Computed values

Ti2Bi in I4/mmm, (001) surface by r2SCAN+rVV10 -> vacuum work function 3.53 eV
B2 OsHf, (110) facet by DFT-PBE -> vacuum work function 4.45 eV
Hf10ScN12 in C2/m, no. 12, (201) facet by DFT-r2SCAN -> vacuum work function 2.99 eV
Ni4CsS4 in Cmmm, no. 65, (010) facet, without spin polarization by DFT-PBE -> vacuum work function 1.91 eV
AuNa2 in I4/mcm, no. 140, (110) facet, another cut of the same face by DFT-PBE -> vacuum work function 2.42 eV
HgBa in Pm-3m, no. 221, (110) facet by DFT-PBE -> vacuum work function 2.55 eV
MoTh2 in I4/mcm, no. 140, (211) facet by r2SCAN+rVV10 -> vacuum work function 3.39 eV
HfMoGe in Pnma, (001) surface by DFT-r2SCAN -> vacuum work function 4.35 eV
AlRe2 in I4/mmm, no. 139, (103) facet by DFT-PBE -> vacuum work function 5.04 eV
InLa3 in Fm-3m, no. 225, (110) facet by DFT-PBE -> vacuum work function 3.09 eV
LaInSi in Imma, (105) surface by DFT-r2SCAN -> vacuum work function 3.93 eV
RuH in Fm-3m, (311) surface by r2SCAN+rVV10 -> vacuum work function 5.61 eV
Mo6PbS8 in R-3, no. 148, (11-20) facet by DFT-r2SCAN -> vacuum work function 5.31 eV
CdPd2La2 in P4/mbm, no. 127, (100) facet by DFT-r2SCAN -> vacuum work function 3.43 eV
Ni7Mo2Li in C2/m, no. 12, (001) facet, without spin polarization by DFT-r2SCAN -> vacuum work function 2.71 eV
InAc in Pm-3m, no. 221, (111) facet by r2SCAN+rVV10 -> vacuum work function 3.35 eV
LaRhSi in P213, (201) surface by DFT-r2SCAN -> vacuum work function 3.64 eV
MoNi4 in I4/m, (110) surface, no spin by DFT-r2SCAN -> vacuum work function 4.54 eV
In3Zr in I4/mmm, no. 139, (101) facet by r2SCAN+rVV10 -> vacuum work function 4.32 eV
LuAsSe in P4/nmm, no. 129, (001) facet by r2SCAN+rVV10 -> vacuum work function 5.92 eV
CsLi2Pt6 in P-62m, (0001) surface by DFT-PBE -> vacuum work function 1.47 eV
α-Ti, (10-12) facet by DFT-r2SCAN -> vacuum work function 3.51 eV [measured: Ti (P63/mmc): work function = 4.3 eV]
Ir2Re in I4/mmm, no. 139, (103) facet by DFT-PBE -> vacuum work function 5.32 eV
PtNiGe in P4/nmm, no. 129, (111) facet, without spin polarization by DFT-r2SCAN -> vacuum work function 5.03 eV
GaIr3Sr2 in R-3m, no. 166, (10-11) facet by DFT-r2SCAN -> vacuum work function 2.56 eV
IrY in Cmcm, no. 63, (130) facet by r2SCAN+rVV10 -> vacuum work function 3.75 eV
CuRaN in Cmcm, no. 63, (110) facet by r2SCAN+rVV10 -> vacuum work function 1.69 eV
AlAcSi in Imma, no. 74, (011) facet by DFT-r2SCAN -> vacuum work function 2.26 eV
AlBePt2 in Fm-3m, no. 225, (111) facet by DFT-r2SCAN -> vacuum work function 4.78 eV
In2NiLi in Fm-3m, no. 225, (111) facet, without spin polarization by r2SCAN+rVV10 -> vacuum work function 3.48 eV
ScBa3Te2Se3 in P63/mcm, no. 193, (11-20) facet by r2SCAN+rVV10 -> vacuum work function 2.21 eV
PtAc in Cmcm, no. 63, (111) facet by DFT-PBE -> vacuum work function 2.89 eV